First-principles data

Calculations on the (101) surface of tetragonal beta-Bi2O3 with r2SCAN meta-GGA yield an IP of 5.00 eV.
Calculations on the (010) surface of monoclinic Pt2GeP2S in Pc with r2SCAN meta-GGA yield an IP of 5.39 eV.
Calculations on the (001) surface of triclinic Ga3OCl5 in P-1 with r2SCAN meta-GGA yield an IP of 7.22 eV.
With r2SCAN meta-GGA, we obtain for the (100) surface of orthorhombic SrCaSn2O6 in Pmc2_1 an IP of 4.54 eV.
Calculations on the (010) surface of monoclinic La2MnHfO6 in P2_1/c with r2SCAN+U yield an IP of 4.59 eV.
Calculations on the (100) surface of tetragonal Sn2GeSi in I-42d with r2SCAN meta-GGA yield an IP of 4.89 eV.
With r2SCAN meta-GGA, we obtain for the (11-20) surface of hexagonal BeAlAsTe in P6_3mc an IP of 5.62 eV.
Calculations on the (0001) surface of rhombohedral TmBiO3 in R-3 with r2SCAN meta-GGA (remark: 4f levels left out) yield an IP of 4.09 eV.
Calculations on the (021) surface of orthorhombic Li6BeO4 in Pmmn with r2SCAN meta-GGA yield an IP of 4.69 eV.
With r2SCAN meta-GGA, we obtain for the (010) surface of monoclinic Li5TaO5 in C2/m an IP of 5.72 eV.
With r2SCAN meta-GGA, we obtain for the (010) surface of orthorhombic BOF in Pca2_1 an IP of 10.88 eV.
With r2SCAN+rVV10, we obtain for the (0001) surface of rhombohedral Sc2Se2S in R-3m an IP of 6.75 eV.
Calculations on the (10-10) surface of cinnabar HgTe with r2SCAN+rVV10 yield an IP of 5.09 eV. When HgTe (F-43m) is measured, the ionisation energy is 5.5 eV (photoelectric threshold).
Calculations on the (211) surface of tetragonal BePt4S5 in P4_2/m with r2SCAN meta-GGA yield an IP of 5.74 eV.
With r2SCAN meta-GGA, we obtain for the (010) surface of Cs3Lu2Ge3TaTeO16 in Cm an IP of 5.00 eV.
Calculations on the (001) surface of monoclinic Pb2BiIn3S8 in C2/m with r2SCAN meta-GGA yield an IP of 4.63 eV.